r2SCAN+U run on KLiNp2Cl8 (space group P-1) finished: occupied Cl 3p band centre relative to the VBM = -3.10 eV
r2SCAN+rVV10 run on In2VTe4 (space group P-3m1) finished: occupied Te 5s band centre relative to the VBM = -11.43 eV, Te 5p orbital occupancy per atom = 4.4, occupied Te 5p band centre relative to the VBM = -2.88 eV
r2SCAN run on Ag2ZrSe2S (space group C2/m) finished: occupied S 3p band centre relative to the VBM = -3.31 eV
r2SCAN+rVV10 run on AgGaIBr3 (space group P1) finished: occupied I 5p band centre relative to the VBM = -1.49 eV, Br 4p orbital occupancy per atom = 5.3, occupied Br 4p band centre relative to the VBM = -2.15 eV
r2SCAN run on MnGa2S4 (space group Pm) finished: occupied S 3p band centre relative to the VBM = -3.21 eV
r2SCAN+rVV10 run on ordered TlBr0.2Cl0.8 (space group R-3m) finished: occupied Cl 3p band centre relative to the VBM = -2.37 eV
r2SCAN run on Li3AgPu2Se6 (space group C2/m) finished: occupied Se 4p band centre relative to the VBM = -2.17 eV
r2SCAN+rVV10 run on KTlBr4 (space group Pnna) finished: occupied Br 4p band centre relative to the VBM = -1.03 eV
r2SCAN run on LaHTe (space group P-6m2) finished: occupied Te 5s band centre relative to the VBM = -9.71 eV, Te 5p orbital occupancy per atom = 4.5, occupied Te 5p band centre relative to the VBM = -1.29 eV
r2SCAN run on GeV4Te4S4 (space group F-43m) finished: occupied Te 5s band centre relative to the VBM = -11.29 eV, Te 5p orbital occupancy per atom = 4.3, occupied Te 5p band centre relative to the VBM = -2.83 eV, S 3p orbital occupancy per atom = 4.5, occupied S 3p band centre relative to the VBM = -3.39 eV
r2SCAN+rVV10 run on AgPaI6 (space group C2/m) finished: occupied I 5p band centre relative to the VBM = -2.14 eV
r2SCAN+rVV10 run on Cs2ThIBr5 (space group I4mm) finished: occupied I 5p band centre relative to the VBM = -0.76 eV, Br 4p orbital occupancy per atom = 5.4, occupied Br 4p band centre relative to the VBM = -1.52 eV
r2SCAN+rVV10 run on BiAuSeS (space group R3m) finished: occupied Se 4p band centre relative to the VBM = -2.58 eV, S 3p orbital occupancy per atom = 4.7, occupied S 3p band centre relative to the VBM = -2.96 eV
r2SCAN+rVV10 run on K2AcScTe4 (space group P2/m) finished: occupied Ac 5f band centre relative to the VBM = -2.24 eV, Te 5s orbital occupancy per atom = 1.7, occupied Te 5s band centre relative to the VBM = -9.95 eV, Te 5p orbital occupancy per atom = 4.8, occupied Te 5p band centre relative to the VBM = -1.57 eV
r2SCAN+rVV10 run on Rb2LiInBi2 (space group Ibam) finished: occupied Bi 6s band centre relative to the VBM = -10.31 eV, Bi 6p orbital occupancy per atom = 4.1, occupied Bi 6p band centre relative to the VBM = -1.52 eV
r2SCAN+rVV10 run on Tl2HgPdCl6 (space group C2/m) finished: occupied Pd 4d band centre relative to the VBM = -1.71 eV, Cl 3p orbital occupancy per atom = 5.4, occupied Cl 3p band centre relative to the VBM = -2.67 eV
r2SCAN+rVV10 run on C5H2Br2S3 (space group P21/c) finished: occupied Br 4p band centre relative to the VBM = -3.41 eV
r2SCAN run on Ag2Cr3TaS8 (space group P1) finished: occupied S 3p band centre relative to the VBM = -3.06 eV
r2SCAN+U run on NaNpVCl6 (space group P-31c) finished: occupied Cl 3p band centre relative to the VBM = -3.46 eV
r2SCAN+rVV10 run on CsBePaSe4 (space group P21/m) finished: occupied Se 4p band centre relative to the VBM = -2.37 eV
r2SCAN+rVV10 run on C13H22SSi2 (space group P-1) finished: occupied S 3p band centre relative to the VBM = -3.31 eV
r2SCAN+rVV10 run on RbTlSn2Br6 (space group C2/c) finished: occupied Sn 5s band centre relative to the VBM = -4.94 eV, Sn 5p orbital occupancy per atom = 1.6, Br 4p orbital occupancy per atom = 5.4, occupied Br 4p band centre relative to the VBM = -1.97 eV
r2SCAN run on ZnInGaSeS3 (space group P1) finished: occupied Ga 4s band centre relative to the VBM = -7.32 eV, Ga 4p orbital occupancy per atom = 1.7, Se 4p orbital occupancy per atom = 4.6, occupied Se 4p band centre relative to the VBM = -1.88 eV, S 3p orbital occupancy per atom = 4.8, occupied S 3p band centre relative to the VBM = -2.26 eV
r2SCAN+rVV10 run on K2LiUSe4 (space group P2/m) finished: occupied Se 4p band centre relative to the VBM = -1.47 eV
r2SCAN run on K2CdHfS4 (space group P2/m) finished: occupied S 3p band centre relative to the VBM = -2.28 eV
r2SCAN+rVV10 run on UTeBr3 (space group P2/c) finished: occupied Te 5p band centre relative to the VBM = -1.90 eV, Br 4p orbital occupancy per atom = 5.2, occupied Br 4p band centre relative to the VBM = -3.02 eV
r2SCAN+rVV10 run on ordered Sn0.75Ge0.25Te (space group R3m) finished: occupied Ge 4p band centre relative to the VBM = -3.71 eV, Te 5s orbital occupancy per atom = 1.8, occupied Te 5s band centre relative to the VBM = -11.76 eV, Te 5p orbital occupancy per atom = 4.2, occupied Te 5p band centre relative to the VBM = -3.29 eV
r2SCAN+U run on RbCeSn2Cl8 (space group C2/m) finished: occupied Sn 5s band centre relative to the VBM = -4.87 eV, Sn 5p orbital occupancy per atom = 1.3, Cl 3p orbital occupancy per atom = 5.5, occupied Cl 3p band centre relative to the VBM = -2.76 eV
r2SCAN+rVV10 run on RbLaMgCl6 (space group P-31c) finished: occupied Cl 3p band centre relative to the VBM = -0.84 eV
r2SCAN+rVV10 run on ordered InAs0.5P0.5 (space group P-4m2) finished: occupied As 4p band centre relative to the VBM = -2.46 eV, P 3p orbital occupancy per atom = 3.8, occupied P 3p band centre relative to the VBM = -2.72 eV
r2SCAN run on Cu2HfTe3 (space group C2/m) finished: occupied Te 5p band centre relative to the VBM = -3.34 eV
r2SCAN run on RbLu2CuSeS3 (space group Cmcm) finished: occupied Cu 3d band centre relative to the VBM = -2.01 eV, Se 4p orbital occupancy per atom = 4.9, occupied Se 4p band centre relative to the VBM = -2.98 eV, S 3p orbital occupancy per atom = 4.9, occupied S 3p band centre relative to the VBM = -3.35 eV